DFT results

Nb5W4Al (P4/mmm), (101) surface, 12.7 Å film by PBEsol -> work function Φ 3.96 eV
Fe3PtNi3(100) surface (I4mm), 3.8 Å thin film by PBEsol (remark: doubtful: the cell's symmetry or starting geometry may have kept it from a lower structure) -> surface formation energy 2.55 J/m2
La2RhAu3Zn4 (P-4m2), neutral rhodium-on-gold antisite defect (Rh_Au) (5-fold site), 30-atom simulation cell by r²SCAN -> mean outward relaxation of the nearest neighbours around the defect -0.113 Å, largest displacement of a host atom 0.192 Å
Sc3HfAl8 (Cm), neutral hafnium-on-scandium antisite defect (Hf_Sc) (next to 12 Al and 4 Sc), pure-element reservoirs, 36-atom supercell by HSE06 (remark: doubtful: it includes the strain energy of another functional's geometry) -> energy of formation 0.12 eV
Mg2Sc2Ir4B (I4/mmm) by SOGGA11 -> density of states within about 0.4 eV of the Fermi energy 0.279 states/eV per atom
Ir2NiGe4, (001) film, about 11 Å thick (on the ordered crystal's own axes), with Pt for the outermost Ir by HSE06 -> density of states within about 0.2 eV of the Fermi energy 0.297 states/eV per atom
Sc5Ag4Zn (P4/mmm), (110) surface, 7.2 Å film by HSE06 -> calculated Eg 0.00 eV
Ag2CdGeSe2Te2(110) surface (Fmm2), 15.3 Å thin film by PBEsol -> surface formation energy 0.30 J/m2
Bi2SbTe (R-3m), (11-20) surface, 13.8 Å film by PBEsol -> work function Φ 4.11 eV
MnFe2Ga(110) surface (Fm-3m), 6.0 Å thin film by HSE06 (remark: not the ground state) -> net magnetization 2.33 Bohr magnetons per atom
Cs2TeCl4I2 (I4/mmm) by r²SCAN -> cell volume per atom 37.8 Å³ per atom
Sc3Ga3Al2N8 (P-4), neutral N vacancy (next to 1 Al, 2 Ga and 1 Sc), 32-atom cell, from the pure elements by PBEsol -> energy of formation 3.66 eV
Rh2Zn (I4/mmm), (001) surface, 5.5 Å film by r2SCAN+rVV10 -> density of states within about 0.2 eV of the Fermi energy 2.281 states/eV per atom
Pb3Sn2SSe4 (I4/mmm), neutral lead-on-tin antisite defect (Pb_Sn), 30-atom simulation cell by SG4 -> calculated energy separation between the highest filled and lowest empty states 0.031 eV
Zr2TiSe3Te3 (P3m1), P substituting for Se (site 3 of 3), 1 in 12 by SOGGA (remark: doubtful: it includes the strain energy of another functional's geometry) -> substitution energy E_sub 1.52 eV
Mg2CdZnO4 (Cm) by HISS (remark: doubtful) -> harmonic average of the effective mass of holes over crystal directions 1.130 m_0